{"formula": "orthorhombic PdSn (110) surface", "case": "6.6 Å thick film", "expt.": "bulk PdSn (B31, Pnma): band gap 0 eV (a metal, no gap)", "xc": "r2SCAN+SOC", "calculated energy band gap [eV]": 0.0}
{"formula": "Li2Mg2BiAs", "sg": "P-4m2", "xc": "GW (G₀W₀@r2SCAN)", "calculated energy band gap [eV]": 1.4}
{"formula": "Mg4PdAl (100) surface", "sg": "I422", "case": "13.4 Å thick film", "xc": "r2SCAN+rVV10", "calculated energy band gap [eV]": 0.0}
{"formula": "In2Al", "sg": "C2/c", "xc": "PBEsol+D3(BJ)", "calculated energy band gap [eV]": 0.0}
{"formula": "chalcopyrite CdSiSb2 (110) surface", "case": "9.0 Å thick film", "xc": "HSE06", "calculated energy band gap [eV]": 0.8}
{"formula": "Ta2Ti3WMo10", "sg": "Pmmm", "xc": "HISS", "calculated energy band gap [eV]": 0.0}
{"formula": "SrMg2Rh", "sg": "Cmcm", "xc": "r2SCAN+SOC", "calculated energy band gap [eV]": 0.0}
{"formula": "BaPd2Au (11-20) surface", "sg": "R-3m", "case": "9.2 Å thick film", "xc": "HSE06", "calculated energy band gap [eV]": 0.0}